First-principles data

YSi₃N₅ [P2₁2₁2₁, #19], C-on-N substitution (C_N), Wyckoff position 4a (0.23, 0.15, 0.98) by HSE06 hybrid DFT → transition level above valence band (+1/0) 0.81 eV, transition level below conduction band (+1/0) 4.33 eV, transition level above valence band (0/-1) 1.61 eV, transition level below conduction band (0/-1) 3.54 eV